First-principles data

DD-RSH-CAM with spin-orbit coupling gives tetragonal AgZn2GaSe4 [I-4] a theoretical energy gap of 2.0 eV.
HSE predicts that monoclinic NaVCl6 [C2/c] has a theoretical energy gap of 1.8 eV.
r²SCAN predicts that monoclinic CoNi3Si8 [C2/m] has a theoretical energy gap of 0.0 eV.
r²SCAN predicts that rhombohedral Co5Be3GeSi [R3m] has a theoretical energy gap of 0.0 eV.
HSE predicts that rhombohedral MgTeS3 [R3c] has a theoretical energy gap of 1.2 eV.
HSE gives monoclinic K2CuVSe2S2 [C2] a theoretical energy gap of 1.9 eV.
HSE gives orthorhombic Sr2LaAlGe2O9 [Cmcm] a theoretical energy gap of 5.1 eV.
r²SCAN gives monoclinic HfSnO4 [C2/c] a theoretical energy gap of 3.9 eV.
r²SCAN predicts that tetragonal Mn2FeCo2 [I4/mmm] has a theoretical energy gap of 0.0 eV.
HSE predicts that monoclinic Os4Te3Se5 [Pm] has a theoretical energy gap of 1.1 eV.
HSE gives triclinic RhTa5O14 [P-1] a theoretical energy gap of 3.0 eV.
DD-r²SCANH with spin-orbit coupling predicts that CuAu-ordered GaAlN2 has a theoretical energy gap of 4.9 eV.
HSE gives tetragonal Cu2BeSiS4 [I-42m] a theoretical energy gap of 2.7 eV.
HSE predicts that trigonal Mo2SiSe4S2 [P-3m1] has a theoretical energy gap of 0.7 eV.
HSE gives trigonal MgCoO2 [P3m1] a theoretical energy gap of 3.2 eV.
HSE predicts that RbBiO2 [C2/c] has a theoretical energy gap of 3.0 eV.
r²SCAN gives hexagonal DyCuCd [P-62m] (remark: 4f levels left out) a theoretical energy gap of 0.0 eV.
r²SCANh gives hexagonal LaNb3O6 [P6_322] a theoretical energy gap of 2.1 eV.
HSE gives matlockite-type calcium fluorobromide a theoretical energy gap of 6.6 eV.
HSE gives trigonal Zn6(BF4)2As3F [P31m] a theoretical energy gap of 1.7 eV.
HSE predicts that monazite-type CaSO4 [P21/c] has a theoretical energy gap of 8.3 eV.
r²SCAN+U predicts that trigonal CrO2 (chromium dioxide) [P-31m] has a theoretical energy gap of 0.0 eV.
HSE gives monoclinic SrTeO3 (strontium tellurite) [P2_1/c] a theoretical energy gap of 4.8 eV.
r²SCAN gives cubic LaPd3Se4 [Pm-3n] a theoretical energy gap of 0.0 eV.